We ran r2SCAN+U on Ni₂Mn₃Fe(PO₄)₆ in P1 and found that its theoretical direct gap E_g^dir is 0.80 eV.

We ran r2SCAN+rVV10 on Ca₂Ga₂O₂Se₃ in P-3m1 and found that its theoretical direct gap E_g^dir is 0.25 eV.

We ran hybrid DFT (HSE06) on AgBiSnSe₃ in P2₁/m and found that its theoretical direct gap E_g^dir is 1.39 eV, its theoretical E_g^SOC is 0.91 eV and its theoretical lowest direct bandgap including spin-orbit interaction is 1.02 eV.

When K3FeF6 in Fm-3m is calculated with hybrid DFT (HSE06), the theoretical direct gap E_g^dir is 5.42 eV.

When thomsenolite (NaCaAlF₆·H₂O) is calculated with hybrid DFT (HSE06), the theoretical direct gap E_g^dir is 9.09 eV and the theoretical E_g^SOC is 9.09 eV.

We ran hybrid DFT (HSE06) on BaLa₃Mn₄O₁₀ in Cc and found that its theoretical direct gap E_g^dir is 1.72 eV.

When Cs₂NaPO₄ in P2₁/m is calculated with hybrid DFT (HSE06), the theoretical direct gap E_g^dir is 6.22 eV and the theoretical E_g^SOC is 6.23 eV.

When Li₃TlTiSe₄ in P-43m is calculated with r2SCAN+rVV10, the theoretical direct gap E_g^dir is 2.61 eV and the theoretical E_g^SOC is 2.40 eV.

When BaAuScSe₃ in P2₁/m is calculated with hybrid DFT (HSE06), the theoretical direct gap E_g^dir is 0.90 eV, the theoretical E_g^SOC is 0.85 eV and the theoretical lowest direct bandgap including spin-orbit interaction is 0.85 eV.

We ran r2SCAN+rVV10 on RbNaPbCl₆ in P312 and found that its theoretical direct gap E_g^dir is 2.20 eV and its theoretical E_g^SOC is 2.14 eV.

When Rb2UO2I4 in C2/m is calculated with r2SCAN+rVV10, the theoretical direct gap E_g^dir is 1.47 eV and the theoretical E_g^SOC is 1.22 eV.

We ran hybrid DFT (HSE06) on K2Ca2BiP in P4mm and found that its theoretical direct gap E_g^dir is 1.73 eV, its theoretical E_g^SOC is 1.26 eV and its theoretical lowest direct bandgap including spin-orbit interaction is 1.26 eV.

We ran hybrid DFT (HSE06) on Zr₃Ni₄Sb₄ in I-42m and found that its theoretical direct gap E_g^dir is 1.33 eV, its theoretical E_g^SOC is 0.82 eV and its theoretical lowest direct bandgap including spin-orbit interaction is 1.29 eV.

We ran hybrid DFT (HSE06) on Cs₃KSb₂O₅ in Cm and found that its theoretical direct gap E_g^dir is 3.99 eV, its theoretical E_g^SOC is 3.93 eV and its theoretical lowest direct bandgap including spin-orbit interaction is 3.96 eV.

We ran DFT (r2SCAN) on Lu₂O₂(CO₃) in Cmcm and found that its theoretical direct gap E_g^dir is 5.00 eV.

We ran GW (G₀W₀@r2SCAN) on Ba3CdTa2O9 in P-3m1 and found that its theoretical direct gap E_g^dir is 5.73 eV, its VBM quasiparticle weight Z is 0.77, its Z(CBM) is 0.81, its theoretical E_g^SOC is 5.41 eV and its theoretical lowest direct bandgap including spin-orbit interaction is 5.56 eV.